Calculated properties

hexagonal La2O3 [P-3m1], Cr_{La} center, charge -2, spin 5/2, about C1 symmetry, nucleus: La with 7 O at 2.35 to 2.95 Å, 3.37 Å from the atom with the most spin, mean of 2 alike by HSE (remark: hardly checked against measurements for such a metal; this charge is never the stable one; the ground state is unsure; the isotropic part lacks core polarization) => ¹³⁹La isotropic hyperfine coupling constant 2.04 MHz, anisotropic ¹³⁹La hyperfine coupling constant b (A∥ = a + 2b) 0.73 MHz
monoclinic ZrO2 [P2_1/c], Al_{Zr}–La_{Zr} pair, charge -1, spin 1/2, about C1 symmetry, nucleus: La with 7 O at 2.24 to 2.52 Å, part of the defect, 2.5 Å from the atom with the most spin by PBEsol on HSE06 geometries (remark: this charge is never the stable one; the isotropic part lacks core polarization) => ¹³⁹La isotropic hyperfine coupling constant 74.9 MHz, anisotropic ¹³⁹La hyperfine coupling constant b (A∥ = a + 2b) 21.9 MHz